DFT results

| Formula | Symmetry | Case | Method | Result |
|---|---|---|---|---|
| (100)-oriented half-Heusler TiFeSb surface | - | outermost layer a half layer of Fe, subsurface TiSb | r2SCAN meta-GGA | magnetic moment within the atomic spheres of the uppermost Fe atoms 2.71 μB; magnetic moment within the atomic spheres of the uppermost Ti atoms 1.02 μB |
| (001)-oriented VAu5 surface | Cmmm | outermost layer a half layer of Au, subsurface VAu2 | r2SCAN meta-GGA | magnetic moment within the atomic spheres of the uppermost V atoms 2.42 μB |
| SrMnNiP2 | I-4m2 | (001) surface, ending in half a plane of Sr over P | r2SCAN meta-GGA | magnetic moment within the atomic spheres of the uppermost Mn atoms 3.19 μB |
| (110)-oriented C12H8MnN4S2 surface | C2/c | outermost layer 2 H (out of C3H2NS), subsurface 2 C, C2H2, CNS, H, H, CH, C3NS (out of C3H2NS) and C | r2SCAN+rVV10 | magnetic moment within the atomic spheres of the uppermost Mn atoms 4.02 μB |